| formula | system | functional | remark | result |
|---|---|---|---|---|
| shorted capacitor of (0001)-oriented wurtzite-type GaN with (001)-oriented, LaO-terminated LaNiO₃ electrodes | N = 8 cation layers, cubic (Pm-3m) perovskite LaNiO₃ electrodes in-plane strained to the film, one domain | r2SCAN+rVV10 | not checked against measurements; an electrode reconstructed; an interface reacted | out-of-plane polarization P_z of the film's central structure, evaluated at zero field with the nonpolar layered hexagonal phase as the reference 131.4 μC/cm²; electric displacement D at the film center 128.7 μC/cm²; ε_zz at the film center (relative to bulk at the same in-plane lattice) -0.1 % |
| a shorted capacitor of polar (Pca21) Hf0.5Zr0.5O2 (001) between W(110) electrodes | 8 cation planes thick, ordered alloy, bcc W strained to fit the film, abrupt single-domain model, polarization counted from cubic fluorite, with Ru in place of the metal of the electrode's first plane at its top interface, polarized away from the top interface | r2SCAN+rVV10 | not checked against measurements | zero-field surface-normal polarization of the local structure at mid-thickness (cubic fluorite taken as P = 0) 55.6 μC/cm²; electric displacement D at the film center 55.9 μC/cm²; ε_zz at the film center (relative to bulk at the same in-plane lattice) -0.2 %; mean bulk cation–anion polar displacement along the out-of-plane direction 0.29 Å |
| w-AlN(0001) capacitor (Pt(111) electrodes, shorted, V = 0) | 8 cation planes thick, fcc Pt strained to fit the film, abrupt single-domain model, with 1 N removed and 1 O added for each outermost cation at its top interface, polarized toward the top interface | r2SCAN+rVV10 | not checked against measurements; an electrode reconstructed | out-of-plane polarization P_z of the film's central structure, evaluated at zero field with the nonpolar layered hexagonal phase as the reference 127.2 μC/cm²; electric displacement D at the film center 120.9 μC/cm²; ε_zz at the film center (relative to bulk at the same in-plane lattice) -0.6 % |